Simulation summary

formula	method	remark	result
gas-phase abstraction Al(CH3CH(CH3)O)(CH3)2 + CF3 → Al(CH3CH(CH3)O)(CH2)(CH3) + CHF3	r²SCAN-D4//ωB97X-D3(BJ)	the same calculation in ωB97M-V missed its lab check on activation energies	enthalpy of activation at 298 K (doublet pathway, from separated reactants) 13.4 kJ mol⁻¹
vapor-phase ligand-exchange reaction of Ti(CH3CH(CH3)O)4 with SiH2Cl2 to Ti(CH3CH(CH3)O)3Cl + SiH2ClOCH(CH3)2	PBE0-D3(BJ)//ωB97X-D3(BJ)	not checked against measurements	activation enthalpy at 298 K relative to the separated reactants on the singlet surface -0.2 kJ mol⁻¹